Computed values

Compound & Space group & System & Method & Result \\
\hline
Ag$_3$NbSe$_3$Te & R3m & - & PBEsol & lowest zone-center optical phonon frequency (negative if imaginary) 41.93 cm-1; orientationally averaged electronic relative permittivity ε$_r$,∞ 6.627; mean long-wavelength refractive index 2.574 \\
BeGaAlTe4 & I-4 & +1.6% biaxial strain in the (001) plane & PBEsol & lowest zone-center optical phonon frequency (negative if imaginary) 66.90 cm-1 \\
RbCrS$_2$ & R3m & (10$\bar{1}$0) plane strained biaxially by -1% & PBEsol & lowest zone-center optical phonon frequency (negative if imaginary) 90.04 cm-1 \\
1T-PtTe$_2$ & - & - & PET-MAD-S 1.6 (machine-learned potential) & lowest zone-center optical phonon frequency (negative if imaginary) 104.4 cm-1 \\